Computed values

Task: estimate the r²SCAN result for Ga$_3$Al$_3$As$_5$Sb (space group P3m1) (+1% equibiaxial strain in (0001)).
Answer: energy relative to the unstrained cell 2.356 meV/atom and mean in-plane stress, positive in tension 1.560 GPa

Q: What does PET-OMat-S (machine-learned potential) give for V$_4$Hf$_2$C$_5$ (space group R-3m)?
A: The elastic constant C44 is 121.6 GPa.

Task: estimate the PET-OMAD-S (machine-learned potential) result for ordered Ga$_{0.5}$Sc$_{0.5}$N (space group Cm).
Answer: volume 12.4 Å³ per atom

Task: estimate the r²SCAN result for Zn3S2Se (space group Cm) (-1.6% uniaxial strain along [100]).
Answer: lattice constant a 14.14 Å, lattice constant b 3.884 Å, lattice constant c 9.290 Å, density 4.587 g/cm³, mean distance to the nearest neighbour 2.344 Å and shortest distance from Se to its first shell of neighbours 2.411 Å